Calculated properties

[r2SCAN] Hf1 Sc1 Si2 in Amm2: bulk modulus = 132 GPa
[r2SCAN] ScUS3 in Cmcm: shear modulus = 47 GPa, Young's modulus = 119 GPa
[r2SCAN+rVV10] KAlTi2N4 in R-3m: density = 4.21 g/cm³, energy above competing phases = 35 meV/atom, cohesive energy = 5.67 eV/atom
[r2SCAN] C2 Mo1 N2 Zr4 in I4/mmm, (001)-oriented surface: surface energy = 1.23 J/m2
[r2SCAN] Al3 Ni1 Ru2 in Pmma: density = 7.39 g/cm³, energy above competing phases = 12 meV/atom, cohesive energy = 5.44 eV/atom, states at Fermi level = 0.26 per eV per atom
[r2SCAN] Hf9 N8 Te8 in R-3m: net magnetic moment = 0.00 μB/atom
[r2SCAN] Ba1 Pb1 S4 in C2, (10-1)-oriented surface: ionization energy = 5.08 eV
[HSE06] Al1 Ba1 O6 Pr1 Ti1 in P2_1/m (remark: 4f levels left out): calculated band gap = 4.31 eV